* α-cristobalite SiO₂(101) with a single-silanol density of 4.9 nm⁻², band of the O-H stretch of weakly hydrogen-bonded OH bonded to Si (one mode per cell) at the reacting site before the step O-SiMe3* + InMe3 → O-InMe2* + SiMe4 (earlier: SiMe3(NMe2) binds at O-H and loses NMe2 as HNMe2), 1.6 nm² cell: rev-vdW-DF2 (remark: such values missed their lab check in r2SCAN+rVV10) harmonic wavenumber 3618 cm-1
* Ni3Al in Pm-3m, P trapped at a vacancy of Ni, P next to 8 Ni and 4 Al, including the vacancy's formation, P taken from PH3 with release of H2, removed Ni referred to the pure element: r²SCAN+rVV10 on rescaled r²SCAN geometries (remark: not checked against measurements; run without spin, though r2SCAN would give the crystal moments) solution energy (without zero-point energy) -1.28 eV, solution energy (with zero-point energy from r2SCAN) -1.48 eV
* H_i in a-In-Ga-O (In:Ga = 2:1), mean over sites: r²SCAN + transition-state theory (remark: a learned potential made the glass; not checked against measurements; in r2SCAN it would probably ionise first at some sites; leaves out hops that are too fast for the theory, which lowers the mean) log10 of the lowest-barrier hop's rate per second (charge -1, H moves among the metals, at 400 °C) 7.1
* β-Si3N4(0001) with 6.0 NH2 and 6.0 NH per nm², etch step (*N)2(*NH)SiH + HF(g) + H2O(g) → (*N)2(*NH)SiF + H2(g) + H2O(g) (HF replacing H, with H2O as the proton's relay), 1.50 nm² cell: transition-state theory on rev-vdW-DF2//r²SCAN+rVV10 (remark: r2SCAN+rVV10 missed its lab check on barriers; a higher saddle may lie on the way) log10 of the rate constant of crossing the barrier in s⁻¹ (from the adsorbed state, 25 °C) -19.4, log10 of the rate constant of crossing the barrier in s⁻¹ (from the adsorbed state, 250 °C) -5.6, log10 of the rate constant of crossing the barrier in s⁻¹ (from the adsorbed state, 600 °C) 1.8
* initially bare Mo(110), then modified (added F: 10.7 per nm²), recoil ejection of F from the surface, kick along the outward normal to the F atom, which has 2 F-Mo bonds to the surface and is outermost, 0.84 nm² cell at 0 K, one trajectory after a recoil of 5.576 eV: r²SCAN molecular dynamics gain in potential energy (at 7.44 fs) 1.22 eV, gain in potential energy (at 16.38 fs) 2.81 eV, gain in potential energy (at 25.77 fs) 3.78 eV, gain in potential energy (at 40.13 fs) 4.40 eV, gain in potential energy (at 57.38 fs) 4.61 eV
* reaction of HCl with GaCl₂(H₂O)–OGa(OH)₂(H₂O) (model compound for Ga₂O₃) that cleaves the Ga–O linkage in aqueous solution, 3 further explicit waters, etchant at 1 mol/L, its parts already together, a path on which the metal first binds the new group: PBE0-D3(BJ)/SMD//B3LYP-D4 (remark: this method missed its lab check; includes the metal's uptake of water; the metal may hold too few waters; forms with a further bridge, which can be much lower, were left out) Gibbs energy of the reactant complex relative to the separated reactants (25 °C) -25.2 kJ/mol, Gibbs energy of the first transition state relative to the separated reactants (Ga-Cl forms, 25 °C) 4.0 kJ/mol, Gibbs energy of the intermediate relative to the separated reactants (with the bond whole and a new group other than water on the metal, 25 °C) -37.9 kJ/mol, Gibbs energy of the second transition state relative to the separated reactants (Ga-O breaks, 25 °C) 4.3 kJ/mol, Gibbs energy of the product complex relative to the separated reactants (25 °C) -29.1 kJ/mol
* elementary step SiH₂I₂* → SiHI₂* + H* on the Cl-precovered (8.9 per nm²) Si-terminated IrSi(011) surface, axes b < a < c, 1.57 nm² cell: optB88-vdW//rev-vdW-DF2 (remark: the same calculation in rev-vdW-DF2 missed its lab check on clean surfaces' barriers; only an estimate, as no saddle converged; it binds differently on the clean surface) energy of the transition state less that on the clean surface, both relative to the gas 1.23 eV
* fourth transition state in the aqueous cleavage of the Si-N bond of SiF3-NHSi(NH2)3 (a cluster model of silicon nitride) by HF with H3O⁺, 3 further explicit waters, etchant at 1 mol/L, its parts already together, associative path; at this point: H transfer: B3LYP-D4/C-PCM Si-N distance (bond to the leaving group) 2.025 Å, magnitude of the imaginary frequency 375 cm-1
* fluorinated monoclinic HfO2(001), with 7.6 bridging F per nm², C atom (bonded to 2 H and 2 C; one of 2 alike) of intact adsorbed Ru(EtCp)2, coverage 0.95 per nm²: r²SCAN ΔSCF on r²SCAN+rVV10 geometries (remark: not checked against measurements; one of several forms of this termination; the surface is metastable, as it has a lower form) core-level C 1s binding-energy shift (relative to C bonded to 2 H and 2 C in gaseous Ru(EtCp)2) -0.12 eV, initial-state part of the C 1s shift (relative to C bonded to 2 H and 2 C in gaseous Ru(EtCp)2) 0.67 eV, final-state (screening) part of the C 1s shift (relative to C bonded to 2 H and 2 C in gaseous Ru(EtCp)2) -0.79 eV
* decomposition of SiCl₄* to SiCl₃* + Cl* over Ni/Si-terminated NiSi(111) in the presence of coadsorbed PF₃ (2.6 nm⁻²), 1.16 nm² cell: harmonic transition-state theory on rev-vdW-DF2 (remark: this method missed its lab check on clean surfaces' barriers; may be too fast, as any rise to the separated fragments isn't counted) log10 of the forward rate constant in s⁻¹ (200 °C) 4.3, log10 of the forward rate constant in s⁻¹ (300 °C) 5.6, log10 of the forward rate constant in s⁻¹ (400 °C) 6.5, log10 of the reaction probability per collision from the gas (300 °C, if the layer doesn't block it) -7.1
* the reaction SiF2I2* → SiFI2* + F* on Co/Si-terminated CoSi2(110): harmonic transition-state theory on r²SCAN+rVV10//rev-vdW-DF2 (remark: the same calculation in rev-vdW-DF2 missed its lab check on barriers; the path may rise further; only an estimate, as no saddle converged) log10 of the forward rate constant in s⁻¹ (200 °C) 12.1, log10 of the forward rate constant in s⁻¹ (300 °C) 12.1, log10 of the forward rate constant in s⁻¹ (400 °C) 12.1, log10 of the backward rate constant in s⁻¹ (300 °C, per site at unit coverages) 4.0, log10 of the reaction probability per collision from the gas (300 °C) 0.0
* amorphous In-Ga-Zn oxide (In:Ga:Zn = 3:2:1), O atom (bonded to 1 In and 2 Ga at 1.85 to 2.20 Å), defect-free, quenched sample 6: r²SCAN with semicore states (remark: such values missed their lab check; a learned potential made the glass) quadrupole coupling C_Q of ¹⁷O 5.51 MHz
* NbN in Fm-3m, in tension along [210], other stresses relaxed: r²SCAN (remark: in r2SCAN the structure is unstable, or nearly so, even before it's strained) true tensile stress (at 6.9% tensile strain) 14.0 GPa, true tensile stress (at 7.5% tensile strain) 11.2 GPa
* amorphous In-Ga-O with In:Ga = 3:1, O atom (bonded to 1 In and 2 Ga; to 2 In and 2 Ga without the defect; 3.15 Å from the defect) at an O vacancy (charge +2; the missing O was bonded to 2 In and 1 Ga; nearest metals Ga at 2.1 Å, In at 2.5 Å, In at 2.7 Å, In at 3.1 Å and In at 3.2 Å): r²SCAN (remark: not checked against measurements; a learned potential made the glass; without the cell's charged background, about 0.2 eV higher per unit of positive charge; with the core hole its sign may differ) initial-state O 1s binding-energy shift (relative to its element's mean in the defect-free film) -0.04 eV, initial-state O 1s binding-energy shift (relative to the same atom without the defect) -0.19 eV
* interstitial H near the Al₂SiO₅/GaN(0001) interface, 5.1 Å into the GaN from interface 2, the N face, (000-1), of GaN against Al2SiO5, bonded to 1 N at charge +1, bonded to 3 Ga at charge -1: HSE06 (remark: one site in one model; this method missed its lab check) isotropic H-1 hyperfine coupling of the atom with the most spin (charge state 0) 1191.5 MHz
* SiH₃Br on a tetragonal MoSi₂(110) surface terminated by both Mo and Si atoms: detailed balance with unit sticking on rev-vdW-DF2 (remark: this method missed its lab check on binding energies) log10 of the desorption rate constant in s⁻¹ (200 °C) -2.2, log10 of the desorption rate constant in s⁻¹ (300 °C) 1.0, log10 of the desorption rate constant in s⁻¹ (400 °C) 3.3
* SiC in F-43m, P on C's site at the perfect screw dislocation, Burgers vector 1/2⟨110⟩, line along ⟨110⟩, core structure: glide set, reconstructed with a double period, one defect per 12.3 Å of line: dielectric-dependent r²SCAN hybrid on r²SCAN geometries (remark: the same calculation in r2SCAN missed its lab check in Si) binding energy to the dislocation (positive if they attract, charge +1) 1.46 eV
* bilayer of GaSe-type GaInSe2 (Se-In-Ga-Se from the bottom) on ZrSe2 in AbC AbbA stacking, sites lettered from the bottom, anions in capitals, strained to a common lattice: r²SCAN+rVV10 (remark: not checked against measurements) interlayer spacing between the facing atomic planes 3.123 Å, electrostatic potential step (vacuum above minus below) 332.1 mV, interlayer shear mode of rigid layers 14.3 cm-1, interlayer breathing mode of rigid layers 27.1 cm-1, electron transfer from the lower layer to the upper -0.72 ×10¹² cm⁻²
* isolated Ga adatom on single-layer hexagonal BN: r²SCAN+rVV10 distance to the nearest N atom (at its lowest site) 2.72 Å, height above the clean surface's outermost atom (at its lowest site) 2.78 Å, Bader charge (at its lowest site) 0.06 e, magnitude of its Hirshfeld spin moment (at its lowest site) 0.77 μB
* rhombohedral perovskite LAO, Bi on the Al site, in its lowest form at each charge: DD-r²SCAN (remark: rough, as the host's stress is far from linear; not checked against measurements) lowest principal value of the elastic dipole (positive if it expands the crystal) (charge +2, Fermi level at the valence band top) 22.7 eV, middle principal value of the elastic dipole (positive if it expands the crystal) (charge +2, Fermi level at the valence band top) 26.2 eV, highest principal value of the elastic dipole (positive if it expands the crystal) (charge +2, Fermi level at the valence band top) 26.2 eV
* reaction Ir(cod)(Cp)* → Ir(cyclo[CCH2CH2CHCHCH2CH2CH])(Cp)* + H* on Ir(211) precovered with 7.7 O per nm², 1.82 nm² cell, cod: 1,5-cyclooctadiene: harmonic transition-state theory on r²SCAN+rVV10//rev-vdW-DF2 (remark: the same calculation in rev-vdW-DF2 missed its lab check on clean surfaces' barriers; the barrier may be too high, as the path starts above the reactants' lowest state; the barrier may be too low, as DFT didn't follow the whole path; any barrier to entering the layer is left out; DFT didn't follow the whole path; may be too fast, as any rise to the separated fragments isn't counted) log10 of the reaction probability per collision from the gas (300 °C, if the layer doesn't block it) 0.0
* NH2NH adsorbed on Ru(0001) precovered with 3.1 Me-amd per nm², 1.59 nm² cell, Me-amd: N,N'-dimethylacetamidinate: optB88-vdW//rev-vdW-DF2 (remark: the same calculation in rev-vdW-DF2 missed its lab check on clean surfaces; the clean surface's cell may differ in width) change in adsorption energy from the clean surface (positive if weaker) 0.85 eV
* substitutional F on the O site in amorphous In-Ga-O (In:Ga = 1:5), mean over sites: HSE06 (remark: a learned potential made the glass; not checked against measurements; some of its traps are shallow in r2SCAN, and may ionise in a larger cell) transition level below conduction band (+1/-1) -0.44 eV
* gas-phase reaction of RhCl(CO)₂ with PH₃ giving the oxidative-addition product RhH(PH₂)Cl(CO)₂: r²SCAN-D4//ωB97X-D3(BJ) (remark: the same calculation in ωB97M-V missed its lab check on activation energies; the saddle lies below the product) activation enthalpy at 298 K (from separated reactants, singlet path) -54.1 kJ/mol
* gas-phase dissociative ionization e⁻ + CoCp(CO)(SMe2) → Co(CO)(SMe2)⁺ + Cp + 2 e⁻: PBE0-D3(BJ)//ωB97X-D3(BJ) (remark: not checked against measurements; a ground state's spin is unsure) thermochemical threshold energy at 0 K 8.74 eV
* gas-phase ligand exchange Cu(dmap)2 + Al(CH3)3 → Cu(dmap)(CH3) + Al(dmap)(CH3)2, dmap: 1-dimethylamino-2-propoxide: ωB97M-V//ωB97X-D3(BJ) (remark: not checked against measurements) reaction enthalpy at 298 K -68.3 kJ/mol, Gibbs energy of reaction at 100 °C and 1 bar -73.3 kJ/mol, Gibbs energy of reaction at 200 °C and 1 bar -76.0 kJ/mol, Gibbs energy of reaction at 300 °C and 1 bar -78.9 kJ/mol, Gibbs energy of reaction at 400 °C and 1 bar -82.0 kJ/mol
* gas-phase protolysis TaHCp2Cl2 + HCl → TaCp2Cl3 + H2: ωB97M-V//ωB97X-D3(BJ) Eckart tunneling factor at the highest transition state (100 °C) 1.1, Eckart tunneling factor at the highest transition state (200 °C) 1, Eckart tunneling factor at the highest transition state (300 °C) 1, Eckart tunneling factor at the highest transition state (400 °C) 1
* otherwise H-covered Si(001)-2×1, reaction CH3* + H* → CH4(g) (recombinative desorption) at facing atoms of two dimer rows (Si-CH3 and Si-H), 2.36 nm² cell: r²SCAN+rVV10 (remark: this method missed its lab check on barriers) activation barrier 2.90 eV, reverse barrier (from the adsorbed products) 0.90 eV
* InGaZnO4 (R3m) with Hf on 4% of the Zn sites (4.9×10²⁰ cm⁻³), crystal with Ga and Zn in separate layers, periodic array of neutral dopants, at the undoped r2SCAN lattice, no spin-orbit coupling: TASK on r²SCAN geometries (remark: not checked against measurements) Fermi level above the conduction band edge (undoped host with as many electrons in rigid bands) 1.051 eV, density of states at the Fermi level (undoped host with as many electrons in rigid bands) 1.7e+21 per eV per cm³
* vacancy-compensated, anion-doped Pca2₁ Hf₀.₅Zr₀.₅O₂ with C on 3.12% of anion sites and 3.12% of O sites empty, stress-free, one quasi-random Hf16Zr16C2O60 cell, single domain, axis 1 the long one and 3 along the polarization as counted from fluorite: r²SCAN (remark: not checked against measurements) elastic constant C44 77 GPa, elastic constant C55 74 GPa, elastic constant C66 106 GPa
* (Zr, Li)-codoped rock-salt MgO (2 Zr and 4 Li replacing Mg, 16 formula units), lowest arrangement found, stress-free, space group C2/m: r²SCAN+rVV10 (remark: not checked against measurements) largest displacement of O from its ideal site 0.10 Å
* gas-phase conversion of NbCl₅ to Nb(CH₃CH₂O)Cl₄ via protonolysis by CH₃CH₂OH with release of HCl: PW6B95-D3(BJ)//ωB97X-D3(BJ) (remark: the same calculation in ωB97M-V missed its lab check on activation energies) activation enthalpy at 298 K (from separated reactants, singlet path) -7.1 kJ/mol